Computed values

We ran scalar-relativistic r2SCAN on the rubidium–tungsten neutral-atom pair in isolation (lowest-energy state found, ratio of the interatomic potential to the unscreened nuclear repulsion) (remark: not checked against measurements) and found that its screening function at an interatomic distance of 0.35 Å is 0.0825, its screening function at an interatomic distance of 0.4 Å is 0.0647, its screening function at an interatomic distance of 0.45 Å is 0.0513, its screening function at an interatomic distance of 0.5 Å is 0.0407, its screening function at an interatomic distance of 0.6 Å is 0.0256 and its screening function at an interatomic distance of 0.7 Å is 0.0169.
When antipolar Pbca-ZrO₂ with 6.25% of the host cations replaced by cerium (polar-phase (001) in-plane lattice, ε_∥ = -1%, this phase in its lowest-energy epitaxial orientation, single quasirandom Zr₃₀Ce₂O₆₄ supercell) is calculated with r2SCAN+rVV10 (remark: not checked against measurements), the minimum pseudocubic lattice parameter is 5.037 Å, the second-longest pseudocubic lattice parameter is 5.134 Å and the longest pseudocubic lattice parameter is 5.236 Å.
We ran r2SCAN+rVV10 with PBEsol's Born charges and ε∞ on anatase TiO2 with 2 Sc for Ti and 2 Ta for Ti in 8 formula units (lowest arrangement found, stress-free, space group P-1, the ideal anatase cell's axes a ≤ b, single domain at 0 K and fixed strain) (remark: this method missed its lab check) and found that its minimum principal static relative permittivity is 17.1, its second-largest principal static dielectric constant is 50.5 and its maximum static dielectric eigenvalue ε_max is 56.6.
When Cl at the Σ17 (410)[001] symmetric tilt grain boundary in fcc Cu (substitutional at Cu site, 3.79 solute atoms/nm²) is calculated with r2SCAN + Landauer transport (remark: this method missed its lab check on pure metals' clean boundaries; the solute changed the boundary's structure; may not be converged), the solute-induced increase in specific grain boundary resistance is 0.588 fΩ m², the ASR (area-specific resistance) is 0.717 fΩ m², the average probability of electron reflection is 44.9 % and the area-normalised Landauer conductance, G/A is 0.6259 ×10¹⁵ S/m².